{"compound": "CaAg₄Zn₂", "space_group": "I4/mmm, #139", "system": "(100) surface plane, 10.4 Å thick", "method": "GGA-PBEsol", "vacuum work function [eV]": 4.1}
{"compound": "SrMoNiP2", "space_group": "I-4m2", "system": "(100) surface, 5.8 Å film", "method": "HSE", "vacuum work function [eV]": 4.0}